Simulation summary

Compound, System, Functional, Remark, Result
Al(N(CH3)2)F* and F* formation from Al(N(CH3)2)F2* on the IrAl(110) surface terminated by aluminum and iridium, -, harmonic transition-state theory on optB88-vdW//rev-vdW-DF2, the same calculation in rev-vdW-DF2 missed its lab check on barriers, "log10 of the forward rate constant in s⁻¹ (200 °C) 3.6; log10 of the forward rate constant in s⁻¹ (300 °C) 5.3; log10 of the forward rate constant in s⁻¹ (400 °C) 6.5; log10 of the backward rate constant in s⁻¹ (300 °C, per site at unit coverages) 10.8; log10 of the reaction probability per collision from the gas (300 °C) 0.0"
the reaction CH3NH* → CH3* + NH* on Ru(10-15), -, harmonic transition-state theory on r2SCAN+rVV10//rev-vdW-DF2, the same calculation in rev-vdW-DF2 missed its lab check on barriers, "log10 of the forward rate constant in s⁻¹ (200 °C) -2.6; log10 of the forward rate constant in s⁻¹ (300 °C) 0.2; log10 of the forward rate constant in s⁻¹ (400 °C) 2.2; log10 of the backward rate constant in s⁻¹ (300 °C, per site at unit coverages) -6.0"
reaction Al(CH2CHCH2)(N(CH3)2)2* → Al(CH2CHCH2)(N(CH3)2)* + N(CH3)2* on Al/Rh-terminated RhAl(110), -, harmonic transition-state theory on optB88-vdW//rev-vdW-DF2, the same calculation in rev-vdW-DF2 missed its lab check on barriers, "log10 of the forward rate constant in s⁻¹ (200 °C) 5.0; log10 of the forward rate constant in s⁻¹ (300 °C) 6.6; log10 of the forward rate constant in s⁻¹ (400 °C) 7.7; log10 of the backward rate constant in s⁻¹ (300 °C, per site at unit coverages) 8.1; log10 of the reaction probability per collision from the gas (300 °C) 0.0"
BBB* → B2* + B* on Mo(110), -, harmonic transition-state theory on RPBE//rev-vdW-DF2, a much lower path may exist, "log10 of the forward rate constant in s⁻¹ (200 °C) 0.3; log10 of the forward rate constant in s⁻¹ (300 °C) 2.5; log10 of the forward rate constant in s⁻¹ (400 °C) 4.1; log10 of the backward rate constant in s⁻¹ (300 °C, per site at unit coverages) 8.3"
surface reaction SiClF3_ads → SiClF2_ads + F_ads on NiSi(010) terminated by both Ni and Si atoms (axis convention b < a < c), -, harmonic transition-state theory on r2SCAN+rVV10//rev-vdW-DF2, the same calculation in rev-vdW-DF2 missed its lab check on barriers, "log10 of the forward rate constant in s⁻¹ (200 °C) 4.6; log10 of the forward rate constant in s⁻¹ (300 °C) 5.9; log10 of the forward rate constant in s⁻¹ (400 °C) 6.8; log10 of the backward rate constant in s⁻¹ (300 °C, per site at unit coverages) -2.8; log10 of the reaction probability per collision from the gas (300 °C) -7.2"
dissociation of adsorbed AlH2(N(CH3)3) into adsorbed AlH2 and adsorbed N(CH3)3 on Al/Co-terminated CoAl(110), -, harmonic transition-state theory on optB88-vdW//rev-vdW-DF2, the same calculation in rev-vdW-DF2 missed its lab check on barriers, "log10 of the forward rate constant in s⁻¹ (200 °C) 6.9; log10 of the forward rate constant in s⁻¹ (300 °C) 8.0; log10 of the forward rate constant in s⁻¹ (400 °C) 8.8; log10 of the backward rate constant in s⁻¹ (300 °C, per site at unit coverages) 9.3"
dissociation of adsorbed CH3CH2C into CH3CHC* and H* on Al-terminated θ-CuAl2(001), -, harmonic transition-state theory on rev-vdW-DF2, this method missed its lab check on barriers; the surface itself rearranges, "log10 of the forward rate constant in s⁻¹ (200 °C) 2.5; log10 of the forward rate constant in s⁻¹ (300 °C) 4.3; log10 of the forward rate constant in s⁻¹ (400 °C) 5.6; log10 of the backward rate constant in s⁻¹ (300 °C, per site at unit coverages) 8.3"
CO2_ads → CO_ads + O_ads on aluminum-terminated RuAl(100), -, harmonic transition-state theory on RPBE//rev-vdW-DF2, -, "log10 of the forward rate constant in s⁻¹ (200 °C) 5.3; log10 of the forward rate constant in s⁻¹ (300 °C) 6.8; log10 of the forward rate constant in s⁻¹ (400 °C) 7.8; log10 of the backward rate constant in s⁻¹ (300 °C, per site at unit coverages) 6.0; log10 of the reaction probability per collision from the gas (300 °C) -2.3"
AlI2* → AlI* + I* on Cu(111), -, harmonic transition-state theory on r2SCAN+rVV10//rev-vdW-DF2, the same calculation in rev-vdW-DF2 missed its lab check on barriers; the saddle has no imaginary mode on a rigid slab, "log10 of the forward rate constant in s⁻¹ (200 °C) 12.6; log10 of the forward rate constant in s⁻¹ (300 °C) 12.6; log10 of the forward rate constant in s⁻¹ (400 °C) 12.6; log10 of the backward rate constant in s⁻¹ (300 °C, per site at unit coverages) 11.1"
the reaction Co(CO)4* → Co(CO)3* + CO* on Co(0001), -, harmonic transition-state theory on r2SCAN+rVV10//rev-vdW-DF2, the same calculation in rev-vdW-DF2 missed its lab check on barriers; a ligand is bound by another atom than usual; its magnetic state may differ from rev-vdW-DF2's; it probably has a faster way to split; further bonds break past the saddle, log10 of the forward rate constant in s⁻¹ (200 °C) 11.9; log10 of the forward rate constant in s⁻¹ (300 °C) 12.2; log10 of the forward rate constant in s⁻¹ (400 °C) 12.3
AlClI2_ads → AlI2_ads + Cl_ads on aluminum-terminated Al3Ti(110), -, harmonic transition-state theory on RPBE//rev-vdW-DF2, -, "log10 of the forward rate constant in s⁻¹ (200 °C) 11.0; log10 of the forward rate constant in s⁻¹ (300 °C) 11.3; log10 of the forward rate constant in s⁻¹ (400 °C) 11.5; log10 of the backward rate constant in s⁻¹ (300 °C, per site at unit coverages) 11.2; log10 of the reaction probability per collision from the gas (300 °C) 0.0"
splitting of surface-bound Si2Cl6 into 2 surface-bound SiCl3 fragments on silicon-terminated NbSi2(10-12), -, harmonic transition-state theory on optB88-vdW//rev-vdW-DF2, "the same calculation in rev-vdW-DF2 missed its lab check on barriers; the path may rise further; only an estimate, as no saddle converged", "log10 of the forward rate constant in s⁻¹ (200 °C) 8.4; log10 of the forward rate constant in s⁻¹ (300 °C) 9.0; log10 of the forward rate constant in s⁻¹ (400 °C) 9.5; log10 of the backward rate constant in s⁻¹ (300 °C, per site at unit coverages) -1.3; log10 of the reaction probability per collision from the gas (300 °C) -2.6"
CHNH2_ads → CNH2_ads + H_ads on silicon-terminated CoSi2(111), -, harmonic transition-state theory on optB88-vdW//rev-vdW-DF2, the same calculation in rev-vdW-DF2 missed its lab check on barriers, "log10 of the forward rate constant in s⁻¹ (200 °C) 4.6; log10 of the forward rate constant in s⁻¹ (300 °C) 6.2; log10 of the forward rate constant in s⁻¹ (400 °C) 7.4; log10 of the backward rate constant in s⁻¹ (300 °C, per site at unit coverages) 5.4"
elementary step SiFCH3* → SiCH3* + F* on the Si-terminated (011) surface of PtSi (axes b < a < c), -, harmonic transition-state theory on rev-vdW-DF2, this method missed its lab check on barriers, "log10 of the forward rate constant in s⁻¹ (200 °C) 7.9; log10 of the forward rate constant in s⁻¹ (300 °C) 8.6; log10 of the forward rate constant in s⁻¹ (400 °C) 9.1; log10 of the backward rate constant in s⁻¹ (300 °C, per site at unit coverages) 4.7"
reaction AlH3(N(CH3)3)* → AlH3* + N(CH3)3* on Al-terminated γ-TiAl(110), -, harmonic transition-state theory on optB88-vdW//rev-vdW-DF2, the same calculation in rev-vdW-DF2 missed its lab check on barriers, "log10 of the forward rate constant in s⁻¹ (200 °C) 3.2; log10 of the forward rate constant in s⁻¹ (300 °C) 4.9; log10 of the forward rate constant in s⁻¹ (400 °C) 6.1; log10 of the backward rate constant in s⁻¹ (300 °C, per site at unit coverages) 5.9; log10 of the reaction probability per collision from the gas (300 °C) 0.0"
"splitting of adsorbed SiH2N(C(CH3)(NCH3))(CH3) into surface-bound SiH2 and N,N'-dimethylacetamidinate fragments on the CsCl-type RuSi(110) face terminated by both ruthenium and silicon", "Me-amd: N,N'-dimethylacetamidinate", harmonic transition-state theory on r2SCAN+rVV10//rev-vdW-DF2, the same calculation in rev-vdW-DF2 missed its lab check on barriers, "log10 of the forward rate constant in s⁻¹ (200 °C) 5.6; log10 of the forward rate constant in s⁻¹ (300 °C) 6.9; log10 of the forward rate constant in s⁻¹ (400 °C) 7.7; log10 of the backward rate constant in s⁻¹ (300 °C, per site at unit coverages) 9.3"
CH3CH2CH2* → CH3CH2CH* + H* on Ni(111), -, harmonic transition-state theory on optB88-vdW//rev-vdW-DF2, the same calculation in rev-vdW-DF2 missed its lab check on barriers, "log10 of the forward rate constant in s⁻¹ (200 °C) 9.5; log10 of the forward rate constant in s⁻¹ (300 °C) 10.2; log10 of the forward rate constant in s⁻¹ (400 °C) 10.6; log10 of the backward rate constant in s⁻¹ (300 °C, per site at unit coverages) 7.2"
reaction H2* + F* → HF* + H* on Si/Ti-terminated C54-TiSi2(131) (axes a < b < c), -, harmonic transition-state theory on RPBE//rev-vdW-DF2, -, "log10 of the forward rate constant in s⁻¹ (200 °C, per site at unit coverages) -4.3; log10 of the forward rate constant in s⁻¹ (300 °C, per site at unit coverages) -1.5; log10 of the forward rate constant in s⁻¹ (400 °C, per site at unit coverages) 0.4; log10 of the backward rate constant in s⁻¹ (300 °C, per site at unit coverages) 11.2"
SiF* dissociation to F* and Si* on Si-terminated IrSi(011) (indexed with b < a < c), -, harmonic transition-state theory on rev-vdW-DF2, this method missed its lab check on barriers, "log10 of the forward rate constant in s⁻¹ (200 °C) 6.4; log10 of the forward rate constant in s⁻¹ (300 °C) 7.5; log10 of the forward rate constant in s⁻¹ (400 °C) 8.3; log10 of the backward rate constant in s⁻¹ (300 °C, per site at unit coverages) 5.7"
the reaction Ta(CH3)F4* + H* → TaF4* + CH4* on Al-terminated Al3Ta(110), -, harmonic transition-state theory on rev-vdW-DF2, this method missed its lab check on barriers; a lower minimum lies just before the saddle, "log10 of the forward rate constant in s⁻¹ (200 °C, per site at unit coverages) 7.2; log10 of the forward rate constant in s⁻¹ (300 °C, per site at unit coverages) 8.2; log10 of the forward rate constant in s⁻¹ (400 °C, per site at unit coverages) 8.9"
reaction Sc(CH3)Cp2* → ScCp2* + CH3* on Al/Sc-terminated Al3Sc(111), -, harmonic transition-state theory on rev-vdW-DF2, "this method missed its lab check on barriers; the barrier may be far too high, as the path may not begin at the reactant's lowest pose; the saddle is mainly another motion than the bond's breaking", "log10 of the forward rate constant in s⁻¹ (200 °C) 5.2; log10 of the forward rate constant in s⁻¹ (300 °C) 6.6; log10 of the forward rate constant in s⁻¹ (400 °C) 7.6; log10 of the backward rate constant in s⁻¹ (300 °C, per site at unit coverages) 4.5"
the reaction CH3C(C)CH3* → CH3C(C)CH2* + H* on Ir(111), -, harmonic transition-state theory on r2SCAN+rVV10//rev-vdW-DF2, the same calculation in rev-vdW-DF2 missed its lab check on barriers, "log10 of the forward rate constant in s⁻¹ (200 °C) 6.2; log10 of the forward rate constant in s⁻¹ (300 °C) 7.3; log10 of the forward rate constant in s⁻¹ (400 °C) 8.1; log10 of the backward rate constant in s⁻¹ (300 °C, per site at unit coverages) 6.2"
the reaction Ta(NH)Br2* + H* → Ta(NH)Br* + HBr* on N-terminated ε-TaN(10-11), -, harmonic transition-state theory on r2SCAN+rVV10//rev-vdW-DF2, "the same calculation in rev-vdW-DF2 missed its lab check on barriers; a much lower path may exist; only an estimate, as no saddle converged", "log10 of the forward rate constant in s⁻¹ (200 °C, per site at unit coverages) -28.4; log10 of the forward rate constant in s⁻¹ (300 °C, per site at unit coverages) -20.8; log10 of the forward rate constant in s⁻¹ (400 °C, per site at unit coverages) -15.5; log10 of the backward rate constant in s⁻¹ (300 °C, per site at unit coverages) 2.6"
CHOH* → HCO* + H* on W(110), -, harmonic transition-state theory on optB88-vdW//rev-vdW-DF2, the same calculation in rev-vdW-DF2 missed its lab check on barriers, "log10 of the forward rate constant in s⁻¹ (200 °C) 7.7; log10 of the forward rate constant in s⁻¹ (300 °C) 8.6; log10 of the forward rate constant in s⁻¹ (400 °C) 9.3; log10 of the backward rate constant in s⁻¹ (300 °C, per site at unit coverages) -5.2"